rhombohedral YbCmO4 in R-3m / HSE06 / calculated gap of one spin 5.45 eV
Mg2Ni2AgZn5 in P4/mbm / r²SCAN / width of hyperbolic range 0.00 eV / mean interband ε2 from 800 to 2500 nm 52
half-Heusler ZrPdSn / r²SCAN / mean Bader basin volume (Zr) 15.5 Å³ / mean Bader basin volume (Pd) 23.3 Å³ / mean Bader basin volume (Sn) 25.4 Å³
orthorhombic Zr5TaRu6 in Immm / r²SCAN / interband ε2 (3 eV) 21 / interband ε2 (5 eV) 14
cubic AlCr5Se8 in F-43m / r²SCAN / magnetic moment 1.21 μB per atom
orthorhombic Re2O5(SO4)2 in Pba2 / r²SCAN+rVV10 / bulk over shear modulus 1.18 / longitudinal sound speed 3.26 km/s / transverse sound speed 2.06 km/s / mean sound speed 2.26 km/s / Debye temperature 281 K / minimum lattice thermal conductivity 0.71 W/(m K)
orthorhombic TlCuZrSe2S in Cmcm / r²SCAN / electron density of states mass 0.87 m_e / effective density of conduction states at 300 K 2e+19 per cm³ / distance to the next conduction band 0.04 eV / hole mass 0.61 m_e / hole density of states mass 1.7 m_e / effective density of valence states at 300 K 5.7e+19 per cm³
wurtzite MnO in P63mc / r²SCAN+U / electrons per atom (filled shells, Mn 3d) 5.2 / band centre from the valence band top (filled shells, Mn 3d) -2.49 eV / electrons per atom (filled shells, O 2p) 5.3 / band centre from the valence band top (filled shells, O 2p) -3.79 eV
monoclinic C4H3FN2O2 in P21/c / r²SCAN+rVV10 shifted to the HSE06 gap / onset of direct absorption at 1 per μm 4.50 eV / calculated onset above band gap 0.09 eV / onset of direct absorption at 10 per μm 4.56 eV / direct absorption at 589 nm 0.00 per μm / efficiency of an ideal solar cell 0.5 μm thick by direct absorption 0.0 %
SrLa2Zn9 in R-3m / r²SCAN / mean interband ε2 from 800 to 2500 nm 52
hexagonal HfAuZn in P-62m / r²SCAN / nearest neighbours (Au–Zn) 2.63 Å / nearest neighbours (Hf–Au) 2.84 Å
orthorhombic BaSrZnTe3 in Pnma / r²SCAN+rVV10 / field gradient Vzz (Ba) -4.25 ×10²¹ V/m² / field gradient's asymmetry (Ba) 0.23 / quadrupole coupling size (Ba) 24.3 MHz / highest NQR line (Ba) 12.2 MHz / field gradient Vzz (Sr) -1.57 ×10²¹ V/m² / field gradient's asymmetry (Sr) 0.98
BaAgZnF7 in P21/c / r²SCAN / nearest neighbours (Zn–F) 1.91 Å / nearest neighbours (Ag–F) 2.04 Å / nearest neighbours (Ba–F) 2.64 Å
trigonal LiBaCeBr6 in P-31c / r²SCAN+U shifted to the HSE06 gap / onset of direct absorption at 1 per μm 6.17 eV / calculated onset above band gap 1.36 eV / onset of direct absorption at 10 per μm 7.12 eV / direct absorption at 589 nm 0.00 per μm / efficiency of an ideal solar cell 0.5 μm thick by direct absorption 0.0 %
orthorhombic Ca2Pd2Cu in Fdd2 / r²SCAN / quadrupole coupling size (Pd) 203 MHz / highest NQR line (Pd) 59.9 MHz / field gradient Vzz (Cu) -4.45 ×10²¹ V/m² / field gradient's asymmetry (Cu) 0.09 / quadrupole coupling size (Cu) 23.7 MHz / highest NQR line (Cu) 11.9 MHz
tetragonal Cu12Al3Si in P4/mmm / r²SCAN / absorption of a small sphere in water (400 to 700 nm) 24 μm²/μm³ / absorption of a small sphere in water (700 to 1350 nm) 1.9 μm²/μm³
LiOsO2F2 in P21/c / r²SCAN / volume 10.7 Å³ per atom
monoclinic La4CrOS6 in Cm / HSE06 / calculated least direct gap 2.12 eV
tetragonal NbRuPd2 in P4/mmm / r²SCAN / formation energy -0.30 eV per atom
WMo2Te2Se4 in P3m1 / r²SCAN+rVV10 shifted to the HSE06 gap / calculated onset above band gap 0.67 eV / onset of direct absorption at 10 per μm 1.66 eV / direct absorption at 589 nm 24 per μm / efficiency of an ideal solar cell 0.5 μm thick by direct absorption 15.8 %
monoclinic TiPd2Au3 in P21/m / r²SCAN / plasma frequency 2.91 eV / rms Fermi velocity 3.38 ×10⁵ m/s / resistivity times mean free path 21.8 ×10⁻¹⁶ Ω m² / lowest plasma frequency 2.46 eV / highest plasma frequency 3.36 eV / resistivity times mean free path along best axis 14.9 ×10⁻¹⁶ Ω m²
orthorhombic LaMg5Ni2 in Immm / r²SCAN / formation energy -0.12 eV per atom
trigonal RbLiTeI6 in P312 / r²SCAN+rVV10 / electron effective mass 1.40 electron masses
triclinic CoTi(PO4)2 in P-1 / r²SCAN+U / electrons per atom (filled shells, Co 3d) 7.1 / band centre from the valence band top (filled shells, Co 3d) -2.27 eV / electrons per atom (filled shells, Ti 3d) 1.9 / band centre from the valence band top (filled shells, Ti 3d) -4.31 eV / electrons per atom (filled shells, P 3p) 1.0 / band centre from the valence band top (filled shells, P 3p) -5.85 eV
monoclinic FrTl4F5 in C2/m / r²SCAN shifted to the HSE06 gap / onset of direct absorption at 1 per μm 4.07 eV / calculated onset above band gap 0.04 eV / onset of direct absorption at 10 per μm 4.17 eV / direct absorption at 589 nm 0.00 per μm / efficiency of an ideal solar cell 0.5 μm thick by direct absorption 0.0 %
hexagonal AuIn3Ga3Ge2 in P-62m / r²SCAN / absorption of a small sphere in water (400 to 700 nm) 5.9 μm²/μm³ / absorption of a small sphere in water (700 to 1350 nm) 1.7 μm²/μm³
triclinic Dy2CuGe4O12 in P-1 / r²SCAN (remark: 4f levels left out; 4f moments left out) / gap slope with pressure 8.9 meV/GPa / calculated gap slope with log volume -0.84 eV / log moment slope with log volume 0.04 / hydrostatic bulk modulus 94.7 GPa
orthorhombic Mg2NbIr3 in Cmmm / r²SCAN / volume 15.3 Å³ per atom
tetragonal FeTiMoO6 in P42nm / r²SCAN+U / electron density of states mass 2.8 m_e / effective density of conduction states at 300 K 1.2e+20 per cm³ / distance to the next conduction band of its spin 0.02 eV / hole mass 15 m_e / hole density of states mass 19 m_e / effective density of valence states at 300 K 2e+21 per cm³
rhombohedral RbCeON in R3m / r²SCAN / quadrupole coupling size (N) 0.750 MHz / highest NQR line (N) 0.562 MHz
tetragonal Y2Rh2Ag in P4/mbm / r²SCAN / nearest neighbours (Y–Rh) 2.78 Å / nearest neighbours (Rh–Ag) 2.87 Å
tetragonal MnCrSnO6 in P42nm / r²SCAN+U / shear modulus 109 GPa / Young's modulus 283 GPa / Poisson ratio 0.30 / density 5.79 g/cm³ / hydrostatic bulk modulus 231 GPa / universal anisotropy index 1.5